Calculated properties

When the (1 0 0) surface plane of Co₂ZrSi₂ (I4/mmm) (7.4 Å film) is calculated with vdW-DF2 (remark: doubtful: it includes the strain energy of another functional's geometry), the surface energy is 2.16 J/m². We ran GGA-PBEsol on the (0 0 1) surface plane of rock salt scandium monocarbide (Fm-3m) (4.6 Å film) and found that its surface energy is 1.52 J/m².